HSE06 on r²SCAN geometries predicts that an O atom (bonded to 1 Ga and 2 Zn; 3.98 Å from the defect) at an O vacancy holding two H (charge +2; as one H on metal and a hydroxyl; the missing O was bonded to 1 Ga and 2 Zn; nearest metals Ga at 2.1 Å, Zn at 2.2 Å, Zn at 2.5 Å, Zn at 3.3 Å and Ga at 3.9 Å) in amorphous InGaZnO4 of low density (5.53 g/cm³) (remark: such values missed their lab check; a learned potential made the glass; the sign means little, as η is near 1) has an oxygen-17 quadrupolar coupling C_Q of 5.14 MHz. HSE06 on r²SCAN geometries predicts that an O atom (bonded to 1 Ga and 3 Zn; 3.41 Å from the defect) at interstitial H (charge +1; as a hydroxyl; nearest metals Zn at 2.3 Å, Ga at 2.4 Å, Ga at 2.7 Å, Zn at 2.8 Å and Zn at 3.2 Å) in amorphous InGaZnO_x (In/Ga/Zn molar ratio 1/1/4) (remark: such values missed their lab check; a learned potential made the glass; includes a lasting rearrangement of the glass) has an oxygen-17 quadrupolar coupling C_Q of -2.86 MHz. LAK on r²SCAN geometries predicts that an O atom (bonded to 3 In at 2.08 to 2.28 Å) in amorphous InGaZnO_x (In/Ga/Zn molar ratio 3/1/1) (defect-free quenched configuration #2) (remark: such values missed their lab check; a learned potential made the glass) has an oxygen-17 quadrupolar coupling C_Q of 3.95 MHz. HSE06 on r²SCAN geometries predicts that an O atom (bonded to 1 Ga and 2 Zn; 3.85 Å from the defect) at interstitial H (charge +1; as a hydroxyl; nearest metals Ga at 2.3 Å, Zn at 2.6 Å, Ga at 2.7 Å, Zn at 2.9 Å and Zn at 3.1 Å) in amorphous ternary oxide containing gallium and zinc in a mole ratio of 1 to 5 (remark: such values missed their lab check; a learned potential made the glass) has an oxygen-17 quadrupolar coupling C_Q of 5.67 MHz. LAK on r²SCAN geometries predicts that an O atom (bonded to 3 In and 1 Ga; 3.57 Å from the defect) at interstitial H (charge +1; as a hydroxyl; nearest metals Ga at 2.4 Å, In at 2.7 Å, In at 2.8 Å, Ga at 2.9 Å and Zn at 3.0 Å) in amorphous In-Ga-Zn oxide (In:Ga:Zn = 2:1:1) (remark: such values missed their lab check; a learned potential made the glass) has an oxygen-17 quadrupolar coupling C_Q of 3.79 MHz. r²SCAN with semicore states gives an O atom (bonded to 1 In and 3 Zn at 1.95 to 2.16 Å) in amorphous In-Zn oxide (In:Zn = 1:1) (defect-free, quenched sample 4) (remark: such values missed their lab check; a learned potential made the glass) an oxygen-17 quadrupolar coupling C_Q of 2.97 MHz. LAK on r²SCAN geometries predicts that an O atom (bonded to 2 In, 1 Ga and 1 Zn; to 1 In, 1 Ga and 1 Zn without the defect; 2.75 Å from the defect) at an O vacancy (charge 0; the missing O was bonded to 2 In and 1 Ga; nearest metals Ga at 1.6 Å, In at 1.7 Å, In at 2.2 Å, Zn at 2.7 Å and Ga at 2.7 Å) in amorphous InGaZnO_x (In/Ga/Zn molar ratio 1/3/2) (remark: such values missed their lab check; a learned potential made the glass) has an oxygen-17 quadrupolar coupling C_Q of -1.40 MHz. HSE06 on r²SCAN geometries gives an O atom (bonded to 4 In; 3.86 Å from the defect) at an O vacancy (charge +2; the missing O was bonded to 1 In, 1 Ga and 2 Zn; nearest metals Zn at 2.1 Å, In at 2.5 Å, Ga at 2.6 Å, Zn at 2.7 Å and Zn at 3.5 Å) in amorphous In-Ga-Zn oxide (In:Ga:Zn = 4:2:3) (remark: such values missed their lab check; a learned potential made the glass; includes a lasting rearrangement of the glass) an oxygen-17 quadrupolar coupling C_Q of 2.29 MHz. LAK on r²SCAN geometries gives an O atom (bonded to 3 In and 1 Ga at 1.92 to 2.28 Å) in amorphous In-Ga-Zn oxide (In:Ga:Zn = 1:2:1) (defect-free, quenched sample 1) (remark: such values missed their lab check; a learned potential made the glass) an oxygen-17 quadrupolar coupling C_Q of -2.54 MHz. r²SCAN with semicore states gives an O atom (bonded to 2 In and 2 Zn at 1.97 to 2.22 Å) in amorphous InGaZnO_x (In/Ga/Zn molar ratio 5/1/3) (defect-free quenched configuration #1) (remark: such values missed their lab check; a learned potential made the glass) an oxygen-17 quadrupolar coupling C_Q of -2.32 MHz. HSE06 on r²SCAN geometries gives an O atom (bonded to 1 In, 1 Ga and 2 Zn; 3.04 Å from the defect) at interstitial H (charge +1; as a hydroxyl; nearest metals Zn at 2.5 Å, Zn at 2.7 Å, In at 2.7 Å, Zn at 2.7 Å and Ga at 2.8 Å) in amorphous In-Ga-Zn oxide (In:Ga:Zn = 1:3:6) (remark: such values missed their lab check; a learned potential made the glass; includes a lasting rearrangement of the glass; the sign means little, as η is near 1) an oxygen-17 quadrupolar coupling C_Q of 2.71 MHz. r²SCAN gives an O atom (bonded to 3 In and 1 Ga; to 2 In and 1 Ga without the defect; 2.85 Å from the defect) at an O vacancy (charge 0; the missing O was bonded to 1 In and 2 Ga; nearest metals In at 1.4 Å, Ga at 2.0 Å, Ga at 2.5 Å, Zn at 3.5 Å and Ga at 3.5 Å) in amorphous InGaZnO_x (In/Ga/Zn molar ratio 2/3/1) (remark: such values missed their lab check; a learned potential made the glass) an oxygen-17 quadrupolar coupling C_Q of 4.63 MHz and an asymmetry parameter η of the electric field gradient tensor of 0.30. r²SCAN predicts that an O atom (bonded to 1 In and 2 Ga; 3.15 Å from the defect) at interstitial H (charge +1; as a hydroxyl; nearest metals In at 2.4 Å, Ga at 2.5 Å, In at 2.6 Å, Ga at 3.0 Å and Ga at 3.4 Å) in amorphous In-Ga oxide (In:Ga = 1:5) (remark: such values missed their lab check; a learned potential made the glass) has an oxygen-17 quadrupolar coupling C_Q of -3.97 MHz and an asymmetry parameter η of the electric field gradient tensor of 0.74. LAK on r²SCAN geometries predicts that an O atom (bonded to 3 In and 1 Ga; 3.79 Å from the defect) at interstitial H (charge -1; as H on metal; nearest metals In at 1.8 Å, In at 1.9 Å, Ga at 2.7 Å, Ga at 3.2 Å and In at 3.4 Å) in amorphous In-Ga-Zn oxide (In:Ga:Zn = 2:2:1) (remark: such values missed their lab check; a learned potential made the glass; usually not the lowest form at this charge) has an oxygen-17 quadrupolar coupling C_Q of -3.17 MHz. LAK on r²SCAN geometries predicts that an O atom (neighbours In at 2.13 Å (which has 6 O), In at 2.16 Å (5 O), In at 2.16 Å (6 O), In at 2.23 Å (5 O); 2.61 Å from the defect) at interstitial H (charge -1; as H on metal; nearest metals In at 1.8 Å, In at 2.1 Å, In at 2.8 Å, In at 2.8 Å and In at 2.8 Å) in amorphous In-Ga-Zn oxide (In:Ga:Zn = 10:1:1) (remark: such values missed their lab check; a learned potential made the glass; usually not the lowest form at this charge) has an oxygen-17 quadrupolar coupling C_Q of -1.33 MHz and an asymmetry parameter η of the electric field gradient tensor of 0.46. LAK on r²SCAN geometries predicts that an O atom (bonded to 1 In, 1 Ga and 1 Zn; 2.82 Å from the defect) at an O vacancy (charge 0; the missing O was bonded to 2 In and 2 Zn; nearest metals Zn at 1.7 Å, In at 1.7 Å, In at 2.3 Å, Zn at 3.0 Å and Ga at 3.5 Å) in amorphous InGaZnO_x (In/Ga/Zn molar ratio 1/1/2) (remark: such values missed their lab check; a learned potential made the glass; the structure isn't a minimum in HSE06) has an oxygen-17 quadrupolar coupling C_Q of 4.05 MHz. r²SCAN gives an O atom (bonded to 1 In and 2 Ga; 2.50 Å from the defect) at interstitial H (charge +1; as a hydroxyl; nearest metals Ga at 2.4 Å, In at 2.5 Å, Ga at 2.5 Å, In at 2.5 Å and In at 2.6 Å) in amorphous ternary oxide containing indium and gallium in a mole ratio of 3 to 1 (remark: such values missed their lab check; a learned potential made the glass; the structure isn't a minimum in HSE06) an oxygen-17 quadrupolar coupling C_Q of 5.14 MHz and an asymmetry parameter η of the electric field gradient tensor of 0.29. r²SCAN predicts that an O atom (neighbours In at 2.14 Å (which has 5 O), In at 2.14 Å (5 O), In at 2.20 Å (5 O), Zn at 2.33 Å (4 O); 2.58 Å from the defect) at an O vacancy holding two H (charge 0; as two H on metals; the missing O was bonded to 3 In; nearest metals In at 2.0 Å, In at 2.4 Å, In at 2.5 Å, In at 2.6 Å and In at 3.1 Å) in amorphous InGaZnO_x (In/Ga/Zn molar ratio 5/1/6) (remark: such values missed their lab check; a learned potential made the glass; includes a lasting rearrangement of the glass) has an oxygen-17 quadrupolar coupling C_Q of -2.28 MHz and an asymmetry parameter η of the electric field gradient tensor of 0.28. LAK on r²SCAN geometries gives an O atom (bonded to 3 Ga; 2.99 Å from the defect) at an O vacancy holding one H (charge +1; as H on metal; the missing O was bonded to 3 Ga; nearest metals Ga at 1.7 Å, Ga at 1.9 Å, Ga at 2.5 Å, Ga at 3.1 Å and Ga at 3.5 Å) in glassy Ga₂O₃ (remark: such values missed their lab check; a learned potential made the glass) an oxygen-17 quadrupolar coupling C_Q of 6.29 MHz.